DFT results

Boltzmann equation in r2SCAN+U gives O3-LiCrO2 (remark: without scattering by spins) a ratio of the best direction's lattice thermal conductivity to the worst's at 300 K by the Boltzmann equation in r2SCAN+U of 3.83, a lattice thermal conductivity in its worst direction at 300 K by the Boltzmann equation in r2SCAN+U of 5.29 W/(m K) and a mean lattice thermal conductivity in r2SCAN+U at 300 K of 15.27 W/(m K). HSE predicts that tetragonal Si2BP (I-42d) has a least vertical distance from the electrons' band to the next, near its edge, in HSE06, up to 5 eV of 0.00 eV. r2SCAN+DMFT at 600 K with no U on the anions, paramagnetic, at long wavelengths predicts that alpha-MnMoO4-type CrVO4 has a long-wave refractive index by DMFT of 2.39. anisotropic Eliashberg theory in r2SCAN gives tetragonal YCoGa3Ge (I4mm) a superconducting temperature by anisotropic Eliashberg theory in r2SCAN of 0.0 K. Boltzmann equation in the hybrid HSE06 predicts that AgIn2SbTe2 (I-4m2) has a share of the lattice thermal conductivity that is tunnelling between modes at 300 K by the Boltzmann equation in HSE06 of 2.14 %, a ratio of the best direction's lattice thermal conductivity to the worst's at 300 K by the Boltzmann equation in HSE06 of 1.64, a lattice thermal conductivity in its worst direction at 300 K by the Boltzmann equation in HSE06 of 2.16 W/(m K), a mean width of the phonons, as a share of their frequency, at 300 K by the Boltzmann equation in HSE06 of 2.99 % and a mean lattice thermal conductivity in HSE06 at 300 K of 3.07 W/(m K). Boltzmann equation in PET-MAD, on a structure that the potential relaxed and DFT didn't gives MgZn2BeO4 (I-42m) (temperature: 300) a share of the lattice thermal conductivity that is tunnelling between modes at 300 K by the Boltzmann equation in a learned potential of 1.00 %, a share of the heat-carrying phonons' scattering that is by four-phonon collisions at 300 K by the Boltzmann equation in a learned potential of 5.0 %, a free path beyond which half of the heat is carried at 300 K by the Boltzmann equation in a learned potential of 69.6 nm, a lattice thermal conductivity along a at 300 K by the Boltzmann equation in a learned potential of 29.99 W/(m K), a lattice thermal conductivity along b at 300 K by the Boltzmann equation in a learned potential of 29.99 W/(m K) and a lattice thermal conductivity along c at 300 K by the Boltzmann equation in a learned potential of 23.42 W/(m K). Boltzmann equation in r2SCAN, with Se's mass set to 27 predicts that monoclinic Y3GaSe2 (C2/m) (temperature: 300, grain: 20, mass of: Se, mass: 27.0) (remark: without scattering by electrons; metallic, and in good metals electrons carry most of the heat; the lattice part leaves out scattering by electrons, so may be too high) has a lattice thermal conductivity along b at 300 K by the Boltzmann equation in r2SCAN, with one element's mass changed of 7.69 W/(m K), a lattice thermal conductivity along c at 300 K by the Boltzmann equation in r2SCAN, with one element's mass changed of 8.52 W/(m K) and a mean lattice thermal conductivity in grains of 20 nm at 300 K by the Boltzmann equation in r2SCAN, with one element's mass changed of 2.63 W/(m K). r²SCAN predicts that orthorhombic LaCuGaGe (Cmcm) has a density of 7.16 g/cm³, an energy above competing phases of 4 meV/atom, a cohesive energy of 4.32 eV/atom and a states at Fermi level of 0.41 per eV per atom. r²SCAN gives the triclinic Sr5Ti5O13(10-1) surface (P-1) a surface energy of 1.16 J/m2. r²SCAN predicts that tetragonal Ti5Re4Al (P4/mmm) has a bulk modulus of 198 GPa. r2SCAN, for the best-conducting or the mean polarisation predicts that ε-Fe2N-type V2C (remark: above a zero of ε1 at 1.13 eV that is too damped to count) has an energy of the lowest plasmon for the best-conducting or the mean polarisation of 10.99 eV. r²SCAN gives rhombohedral NaMo6Se8 (R-3) a root-mean-square Fermi velocity of 1.56 10⁵ m/s, a plasma frequency along a of 1.46 eV, a plasma frequency along b of 1.46 eV and a plasma frequency along c of 1.08 eV. Boltzmann equation in r2SCAN+rVV10, with Cd's mass set to 24.3 gives Mg2CdTe3 (Cc) (temperature: 300, mass of: Cd, mass: 24.3) a mean lattice thermal conductivity at 300 K by the Boltzmann equation in r2SCAN, with one element's mass changed of 8.86 W/(m K), a lattice thermal conductivity in its best direction at 300 K by the Boltzmann equation in r2SCAN, with one element's mass changed of 9.31 W/(m K), a lattice thermal conductivity in its worst direction at 300 K by the Boltzmann equation in r2SCAN, with one element's mass changed of 8.46 W/(m K), a ratio of the best direction's lattice thermal conductivity to the worst's at 300 K by the Boltzmann equation in r2SCAN, with one element's mass changed of 1.10, a mean lattice thermal conductivity with one isotope of each element at 300 K by the Boltzmann equation in r2SCAN, with one element's mass changed of 9.07 W/(m K) and a mean width of the phonons, as a share of their frequency, at 300 K by the Boltzmann equation in r2SCAN, with one element's mass changed of 1.33 %. HSE06, with r2SCAN's spin-orbit correction and a shift set by hand gives tetragonal ordered Mg0.6Hg0.4Se (I-4m2) (wavelength: 940, thickness: 600, diameter: 5, bias: 1.2, gap: HSE06, bands: hse06, shift: -0.13) (remark: with an input set by hand) a calculated band gap in the photodiode of 1.24 eV. r²SCAN gives the rhombohedral ScGaO3(0001) surface (R-3) an ionization potential of 7.02 eV. r2SCAN+U gives Sr2NiUO6 (P21/c) (remark: the magnetic order is undecided) a largest atomic moment of 1.69 μB, a magnetisation of 0.00 T and a lead of parallel spins over the best other order of 0.0 meV per magnetic atom. r²SCAN gives KNa8Tl4 (I4/mmm) a volume of 32.2 Å³/atom. r²SCAN gives monoclinic La2SnO5 (P21/c) a density of 6.38 g/cm³, an energy above competing phases of 102 meV/atom and a cohesive energy of 6.15 eV/atom. HSE06, on the structure from r2SCAN+rVV10 gives Zn2TeS (I-42d) an electronic permittivity in HSE06 of 6.38. r²SCAN predicts that LuIr7 (Fm-3m) has a volume of 14.9 Å³/atom. r²SCAN predicts that the cubic BaZn(211) surface (Pm-3m) has a surface energy of 0.48 J/m2. r2SCAN+rVV10 gives Li5ReN4 (Pmmn) a formation energy of -0.81 eV/atom. r²SCAN gives the rhombohedral ordered Hf0.75Zr0.25N(01-18) surface (R-3m) a surface energy of 1.63 J/m2. phonons at Γ and the response to a field (r2SCAN) predicts that orthorhombic Ta2Pd3Se8 (Pbam) has a static permittivity, as AMSET was given it of 13.7 and a polar phonon's effective energy of 15 meV. r²SCAN predicts that tetragonal GaSb (I4/mmm) has a formation energy of 0.08 eV/atom. Experiment gives GaSb (F-43m) a formation enthalpy of -41.8 kJ/mol (298 K). HSE predicts that monoclinic Cu2GaAlSe2S2 (C2) has a calculated least direct gap of 2.18 eV and a calculated band gap with spin-orbit coupling of 2.15 eV. GGA-PBEsol predicts that Sr2ZnAl7 (P4mm) has a phonon-limited resistivity at 300 K along the best direction of 12.08 μΩ cm, a ratio of the highest to the lowest resistivity by direction of 5.99, a phonon-limited resistivity at 77 K by Ziman's formula of 2.39 μΩ cm, a rise of the phonon-limited resistivity with temperature at 300 K of 0.374 % per K, a Drude lifetime of the electrons at 300 K of 16.7 fs and a plasma energy in PBEsol of 4.19 eV. r²SCAN gives rhombohedral Cs2Ba(TeO3)2 (R-3m) a shear modulus of 11 GPa and a Young's modulus of 30 GPa. HSE06+D3 predicts that K4BeP2 (R-3m) (temperature: 300) has a lattice thermal conductivity along c at 300 K by the Boltzmann equation in HSE06 of 1.85 W/(m K). optB86b-vdW gives trigonal PbPt2Te3 (P-3m1) a density of 10.42 g/cm³, an energy above competing phases of -11 meV/atom and a states at Fermi level of 0.52 per eV per atom. r2SCAN+rVV10 gives tetragonal Y2Bi (P4/nmm) (remark: the magnetic order is undecided) a magnetic moment of 0.11 μB/atom. r²SCAN predicts that the rhombohedral Y3CrO6(11-23) surface (R-3) (remark: may be polar) has a surface energy of 1.43 J/m2.